Calculated properties

We ran HSE06+D3(BJ) on a two-dimensional (2D) nanosheet of PSe₄Y in P1̄, triclinic (1-layer) and found that its computed band gap is 2.39 eV.

When Ge₄Pt₂Ta₃Zr in Cm, monoclinic is calculated with HSE06, the computed band gap is 0.00 eV.

When a (101) slab of Fe₂RhZr₃ in P4/mmm, tetragonal (film thickness 12.0 Å) is calculated with HSE06, the computed band gap is 0.00 eV.

We ran r²SCAN+SOC on C₅Ta₄W in I4/mmm, tetragonal and found that its computed band gap is 0.00 eV.

We ran r2SCAN on Cd₂HgS₂Te in Imm2, orthorhombic and found that its computed band gap is 0.46 eV.

We ran PBEsol on a thin film exposing the (001) face of AlSn₄ (approximately 13 Å thick, with Ge on the outermost Sn sites) and found that its computed band gap is 0.00 eV.

We ran HISS on a (110) film of Zr3AlN (about 10 Å thick, with Zn for the outermost Al) and found that its computed band gap is 0.00 eV.

When Ba2Pt2Al3 in C2/m is calculated with LDA, the computed band gap is 0.00 eV.

When a (001) slab of In₂OSc₄ in I4/mmm, tetragonal (film thickness 15.1 Å) is calculated with WC, the computed band gap is 0.00 eV.

When As₄In₅P in I4/mmm, tetragonal is calculated with LDA, the computed band gap is 0.00 eV.

When a (101̄0) slab of AuBi₂Ni in P3̄m1, trigonal (film thickness 7.5 Å) is calculated with r²SCAN+rVV10, the computed band gap is 0.00 eV.

When a (101) slab of Hf₅PtZn₄ in P4/mmm, tetragonal (film thickness 6.5 Å) is calculated with LDA, the computed band gap is 0.00 eV.

We ran HSE06+D3 on a two-dimensional (2D) nanosheet of ClSbSe in R3̄m, rhombohedral (2 monolayers) and found that its computed band gap is 1.85 eV.

When a (010) slab of CaF₄H₂ in Fddd, orthorhombic (film thickness 10.1 Å) is calculated with HSE06, the computed band gap is 9.19 eV.

We ran r2SCAN on Cl₂F₁₂KRb in R3̄, rhombohedral and found that its computed band gap is 3.55 eV.

We ran HSE06 on Ni₂VZn in Cmmm, orthorhombic and found that its computed band gap is 0.00 eV.

When a (101̄0) slab of AuCo₂CuSn₄ in P3̄m1, trigonal (film thickness 7.0 Å) is calculated with PBEsol, the computed band gap is 0.00 eV.

We ran r2SCAN on a thin film exposing the (010) face of Ni₅Ti (approximately 10 Å thick, with Cu on the outermost Ni sites) and found that its computed band gap is 0.00 eV.

When a thin film exposing the (010) face of chromium sesquioxide (approximately 8 Å thick, with Al on the outermost Cr sites) is calculated with HSE06, the computed band gap is 3.35 eV.

We ran HSE06 on Cu₃Ir in R3̄m, rhombohedral and found that its computed band gap is 0.00 eV.

We ran HSE06 on Fe2Rh3Cu in P-3m1 and found that its computed band gap is 0.00 eV.

When Hg3Zn3Se3STe2 in Cm is calculated with HSE06, the computed band gap is 0.82 eV.

We ran LDA on Ag16SiGe in C2/m and found that its computed band gap is 0.00 eV.

When CuLaSrTe₃ in P2₁/m, monoclinic is calculated with HSE06, the computed band gap is 1.15 eV.

We ran HSE06+D3 on a two-dimensional (2D) nanosheet of AlGaSSe in P3̄m1, trigonal (4 monolayers) and found that its computed band gap is 2.29 eV.

When a (001) slab of CsF₂ in I4/mmm, tetragonal (film thickness 7.1 Å) is calculated with HSE06, the computed band gap is 0.00 eV.

We ran HSE06 on a (100) slab of Ni₄Sn₆Y in I4̄2m, tetragonal (film thickness 10.1 Å) and found that its computed band gap is 0.00 eV.

When a (100) slab of CaCuGa₂Pd in I4̄m2, tetragonal (film thickness 8.5 Å) is calculated with r²SCAN+SOC, the computed band gap is 0.00 eV.

When a (100) slab of Al₄CuNiRu₂ in I4mm, tetragonal (film thickness 6.0 Å) is calculated with r²SCAN+rVV10, the computed band gap is 0.00 eV.

When the (110) surface of FeCoSb4 in P2/m (11.2 Å film) is calculated with PBEsol, the computed band gap is 0.00 eV.

We ran HSE06 on a (110) slab of Mo₂N₆TiZr₃ in C2/m, monoclinic (film thickness 8.9 Å) and found that its computed band gap is 0.00 eV.

When the (11-20) surface of CsSrBr3 in R3c (12.5 Å film) is calculated with HSE06, the computed band gap is 5.29 eV.